Calculated properties

## the aqueous cleavage of the Si-C bond of Si(OH)3-CH3 (a cluster model of a low-k organosilicate) by acid hydrolysis with H3O⁺, 4 further explicit waters, etchant at 1 mol/L, dissociative path
LC-ωPBE-D3(BJ)/SMD//B3LYP-D4 results
remark: this method missed its lab check; no saddle was found, so a constrained structure stands in for it; probably too high, as the hydronium must stay beside the bond
ΔG of TS3 vs. separated reactants (Si-O bond forming, 2 H transfers, 25 °C): 152.4 kJ mol⁻¹

## HF-mediated Si–O bond scission in the SiGe model cluster SiH$_2$(GeH$_3$)-OH in water, 1 M etchant, 3 more waters treated explicitly, associative channel
ωB97M-V/SMD//B3LYP-D4 results
remark: this method missed its lab check; no saddle was found, so a constrained structure stands in for it
relative Gibbs energy of TS3 (Si-O scission, 25 °C, separated reactants = 0): 15.6 kJ mol⁻¹

## Si–N bond scission in SiF$_3$-N(CH$_3$)SiH$_3$, a molecular model of SiCN, via acidic hydrolysis with H$_3$O⁺ in water, 1 M etchant, 3 more waters treated explicitly, associative channel
r²SCAN-D4/SMD//B3LYP-D4 results
remark: this method missed its lab check; in ωB97M-V/SMD it lies below a neighboring minimum, so is no barrier from that side
relative Gibbs energy of the third transition state (hydrogen transfer, 25 °C, separated reactants = 0): 5.7 kJ mol⁻¹

## aqueous cleavage of the Si-H bond of SiH-H on an edge of a ten-atom cage cut from silicon and capped with H, as on a (100) face (a cluster model of silicon) by OH⁻ with N(CH3)4⁺, explicit solvation by 3 extra waters, 1 molar etchant in preassociated form, associative channel
ωB97M-V/SMD//B3LYP-D4 results
remark: this method missed its lab check; in ωB97M-V/SMD it lies below a neighboring minimum, so is no barrier from that side
relative Gibbs energy of the third transition state (hydrogen transfer, 25 °C, separated reactants = 0): 41.9 kJ mol⁻¹

## H$_2$SO$_4$-mediated In–As bond scission in the InAs model cluster In(OH)$_2$(H$_2$O)-AsH$_2$ in water, reactants plus 3 explicit H2O, preformed etchant complex conc. 1 M, incoming group attaches to the metal first
ωB97M-V/C-PCM//B3LYP-D4 results
remark: this method missed its lab check; includes the metal's uptake of water; the metal may hold too few waters
relative Gibbs energy of TS3 (In-As scission, 25 °C, separated reactants = 0): -46.6 kJ mol⁻¹
relative Gibbs energy of the post-reaction complex (25 °C, separated reactants as zero): -75.1 kJ mol⁻¹

## Mo-O bond breaking by HF(aq) plus H$_3$O⁺(aq) in MoO$_3$ modeled as a MoO$_2$(OH)-OMoO$_2$OH cluster, reactants plus 3 explicit H2O, preformed etchant complex conc. 1 M, incoming group attaches to the metal first
r²SCAN-D4/SMD//B3LYP-D4 results
remark: this method missed its lab check; no saddle was found, so a constrained structure stands in for it; includes the metal's uptake of water; the metal may hold too few waters; forms with a further bridge, which can be much lower, were left out
relative Gibbs energy of TS3 (Mo-O scission, 25 °C, separated reactants = 0): 20.5 kJ mol⁻¹

## attack of HF in water that breaks the Si-Si bond of Si(OH)$_3$-Si(SiH$_3$)(GeH$_3$)$_2$ (a model cluster for SiGe), 1 M etchant, 3 more waters treated explicitly, associative channel
LC-ωPBE-D3(BJ)/SMD//B3LYP-D4 results
remark: this method missed its lab check; in ωB97M-V/SMD it lies below a neighboring minimum, so is no barrier from that side
relative Gibbs energy of the third transition state (hydrogen transfer, 25 °C, separated reactants = 0): 50.8 kJ mol⁻¹

## the aqueous cleavage of the Ga-As bond of Ga(OH)2(H2O)-AsH2 (a cluster model of GaAs) by HF, 6 further explicit waters, etchant at 1 mol/L, a path on which the metal first binds the new group
PBE0-D3(BJ)/SMD//B3LYP-D4 results
remark: this method missed its lab check; in ωB97M-V/SMD it lies below a neighboring minimum, so is no barrier from that side; includes the metal's uptake of water; the metal may hold too few waters
relative Gibbs energy of TS3 (Ga-As scission, 25 °C, separated reactants = 0): 6.9 kJ mol⁻¹

## neutral Si–O bond hydrolysis in Si(OH)F$_2$–OSiH$_3$ (SiO$_2$ cluster model) in water, 1 additional explicit water molecule(s), neat water, associative pathway
PBE0-D3(BJ)/SMD//B3LYP-D4 results
remark: this method missed its lab check; in ωB97M-V/SMD it lies below a neighboring minimum, so is no barrier from that side
relative Gibbs energy of the third transition state (hydrogen transfer, 25 °C, separated reactants = 0): 54.2 kJ mol⁻¹
fourth transition-state free energy with respect to infinitely separated reactants (silicon–oxygen bond cleavage, 25 °C): 41.6 kJ mol⁻¹

## NbO(OH)2-NHNbO(OH)2 + HF2⁻ reaction in water (Nb–N cleavage, cluster model of an oxidized Nb nitride surface), 3 additional explicit H₂O, etchant at 1 mol L⁻¹, path starting with binding of the new group at the metal center
LC-ωPBE-D3(BJ)/SMD//B3LYP-D4 results
remark: this method missed its lab check; the vibrations don't confirm a saddle; includes the metal's uptake of water; the metal may hold too few waters; forms with a further bridge, which can be much lower, were left out
relative Gibbs energy of TS3 (Nb-N scission, 25 °C, separated reactants = 0): -95.7 kJ mol⁻¹

## cleavage of the Si–Ge bond by aqueous HF$_2$⁻ in the Si(GeH$_3$)(SiH$_3$)(OH)-GeH$_3$ cluster model of SiGe, 1 M etchant, 3 more waters treated explicitly, associative channel
r²SCAN-D4/SMD//B3LYP-D4 results
remark: this method missed its lab check; in ωB97M-V/SMD it lies below a neighboring minimum, so is no barrier from that side
relative Gibbs energy of the third transition state (hydrogen transfer, 25 °C, separated reactants = 0): 31.0 kJ mol⁻¹

## Si-N scission by HF with H$_3$PO$_4$ (aqueous, SiCN modeled as the cluster Si(CH$_3$)$_2$(NH$_2$)-NHSiH$_3$), explicit solvation by 3 extra waters, 1 molar etchant in preassociated form, associative channel
PBE0-D3(BJ)/SMD//B3LYP-D4 results
remark: this method missed its lab check; the vibrations don't confirm a saddle
relative Gibbs energy of TS3 (Si-N scission, 25 °C, separated reactants = 0): -25.4 kJ mol⁻¹